aqueous conversion of [La(OH)(H2O)7]²⁺ (dodecahedral, singlet) to [La(OH)(H2O)5]²⁺ (octahedral, singlet), balanced with H2O(l) / r2SCAN-D4/SMD//B3LYP-D4 with no outer waters (remark: not checked against measurements) / standard Gibbs free energy change at 25 °C 15.8 kJ/mol
a-HfO₂ on a-In₃GaZn₂O₈, O atom (bonded to 1 H at 0.99 Å, 1 Ga at 2.08 Å, 1 In at 2.27 Å and 1 Hf at 2.33 Å; bonded to the added H; 2.0 Å into the amorphous In3GaZn2O8 from the interface) at N on O's site with added H (charge +3; spin moment 1 μB; 1.8 Å into the amorphous In3GaZn2O8 from the interface) in a stack / HSE06 ΔSCF (remark: atoms' shifts narrowly missed their lab check; one small model of the interface; the mean of any spin-split line; includes a wider rearrangement of the stack; atoms move off their sites; a lower structure may be missing) / O 1s core-level shift (CLS) referenced to the same atom in the defect-free cell 2.29 eV